Calculated properties

CdPt₂Si₂ (space group #12) | r2SCAN+rVV10 | DOS within ~0.2 eV of E_F: 0.303 states/eV per atom
1T-PdS₂ | HSE06+D3(BJ) | DOS within ~0.2 eV of E_F: 0.196 states/eV per atom | Fermi velocity averaged over the Fermi surface: 4.572 10⁵ m/s
ScCu2 (space group P6/mmm) | optB88-vdW | DOS within ~0.2 eV of E_F: 0.695 states/eV per atom | Fermi velocity averaged over the Fermi surface: 4.344 10⁵ m/s
CoCu₂ (space group #12) | PBEsol+SOC | DOS within ~0.2 eV of E_F: 1.002 states/eV per atom | highest spin magnetic moment among all atomic sites: 1.539 μ_B | largest magnitude of the atomic orbital moment μ_L: 0.100 μ_B
Pt₆AuAs (space group #225), on the lattice of Pt6AuSb | SCAN | DOS within ~0.2 eV of E_F: 0.908 states/eV per atom
L11 PtCu (space group R-3m) | HSE03 | DOS within ~0.2 eV of E_F: 0.315 states/eV per atom | Fermi velocity averaged over the Fermi surface: 10.08 10⁵ m/s
In₃NAs₂ (space group #156), -2% biaxial strain in the (10-10) plane | optB88-vdW | DOS within ~0.2 eV of E_F: 0.114 states/eV per atom
Ga₂NAs (space group #160), at 3 GPa | r²SCAN | DOS within ~0.2 eV of E_F: 0.106 states/eV per atom | ⟨ρλ⟩ (orientational average): 55.97 10⁻¹⁶ Ω m² | basal-plane resistivity scaling figure of merit (ρ_0λ): 44.98 10⁻¹⁶ Ω m²
ScHf₂Ir₃ (space group #123) | AM05 | DOS within ~0.2 eV of E_F: 0.599 states/eV per atom
Y₃GaSe₂ (space group #71), -1% biaxial strain in the (001) plane | MS-B86bl | DOS within ~0.2 eV of E_F: 0.206 states/eV per atom
CoTeI (space group #59), at 2 GPa | HSE06 | DOS within ~0.2 eV of E_F: 0.200 states/eV per atom
NiCuAl₂ (space group #123) | SCAN | DOS within ~0.2 eV of E_F: 0.233 states/eV per atom | Fermi velocity averaged over the Fermi surface: 9.312 10⁵ m/s
CaAl₃ (space group #225) | LDA (remark: doubtful) | DOS within ~0.2 eV of E_F: 0.585 states/eV per atom | Fermi velocity averaged over the Fermi surface: 7.887 10⁵ m/s
HfGa2Al3 (space group P-4m2) | HISS | DOS within ~0.2 eV of E_F: 0.226 states/eV per atom
HfTaN (space group #65), on the lattice of HfZrN | r2SCAN+SOC | DOS within ~0.2 eV of E_F: 0.526 states/eV per atom
V₅Ir (space group #65) | WC | DOS within ~0.2 eV of E_F: 0.788 states/eV per atom
Hf₂AlSi₂ (space group #71) | LDA | DOS within ~0.2 eV of E_F: 0.392 states/eV per atom
Zr₂TaNbGe₂ (space group #115) | rev-vdW-DF2 | DOS within ~0.2 eV of E_F: 0.408 states/eV per atom
TaRuRhNi (space group #47) | HSE06 | DOS within ~0.2 eV of E_F: 0.443 states/eV per atom | Fermi velocity averaged over the Fermi surface: 4.993 10⁵ m/s
Hf₅BN₄ (space group #87), at 1.5 GPa | HSEsol | DOS within ~0.2 eV of E_F: 0.208 states/eV per atom
PbCu₂O₃ (space group #65), on the lattice of BaCu2O3 | PBEsol | DOS within ~0.2 eV of E_F: 0.328 states/eV per atom
Pt2AgAu (space group P2/m), -1% biaxial strain in the (001) plane | WC | DOS within ~0.2 eV of E_F: 0.468 states/eV per atom | Fermi velocity averaged over the Fermi surface: 6.645 10⁵ m/s
SbGa2B2P5 (space group R3m), at 1.5 GPa | r²SCAN | DOS within ~0.2 eV of E_F: 0.228 states/eV per atom
NbIrTiAl (space group #216) | LDA (VWN) (remark: not the ground state) | DOS within ~0.2 eV of E_F: 1.337 states/eV per atom | Fermi velocity averaged over the Fermi surface: 2.482 10⁵ m/s | spin polarization near the Fermi level: 4.42 % | highest spin magnetic moment among all atomic sites: 0.812 μ_B